{"compound": "Fe1 Ir2 Zn1", "space_group": "P4/mmm", "method": "SOGGA", "remark": "not the ground state; without LO-TO splitting", "highest Γ-point phonon frequency [1/cm]": 290}
{"compound": "O3 Pb1 W1", "space_group": "Cmmm", "method": "SevenNet-0 (machine-learned potential)", "G_VRH [GPa]": 22.62, "aggregate Young's modulus Y (VRH) [GPa]": 64.70, "highest zone-center phonon frequency of the computed cell [1/cm]": 513.1, "Poisson's ratio νH in the Hill approximation": 0.430, "longitudinal wave speed cL in a polycrystal [km s⁻¹]": 4.218, "polycrystalline transverse sound velocity [km s⁻¹]": 1.478}
{"compound": "C2 Hf3 Sb1", "space_group": "P63/mmc", "system": "+1.5% biaxial strain in the (0001) plane", "method": "r²SCAN", "out-of-plane strain normal to (0001) [%]": -1.048}
{"compound": "Lu6 Se5", "space_group": "C2/m", "system": "-1.6% biaxial strain in the (001) plane", "method": "PET-OMat-S (machine-learned potential)", "E_strain [meV/atom]": 3.704, "mean in-plane stress (negative in compression) [GPa]": -1.573}